{"formula": "vysotskite (PdS)", "sg": "P42/m", "case": "electrons", "xc": "r2SCAN+SOC", "remark": "The undoped crystal's own electrons and holes change the coefficient by 10 μV/K or more up to 10¹⁸ per cm³ at 300 K, up to 10¹⁹ at 600 K and up to 10²⁰ at 900 K, and the second set's often at heavier doping and lower temperature too. Those values hang on the gap, and on giving electrons and holes the same relaxation time. r2SCAN usually makes a gap too narrow. HSE06 gives these bands a gap of 0.87 eV", "thermopower S with 1e+18 carriers/cm³ at 300 K [μV K⁻¹]": -208, "thermopower S with 1e+19 carriers/cm³ at 300 K [μV K⁻¹]": -191, "thermopower S with 1e+20 carriers/cm³ at 300 K [μV K⁻¹]": -62}
{"formula": "stillwellite-type barium borophosphate", "case": "for T = 600 K", "xc": "r²SCAN", "median heat-carrier speed in the most thermally conductive direction [km s⁻¹]": 2.6, "median relaxation time of heat-carrying phonons along the highest-κ direction [ps]": 0.60}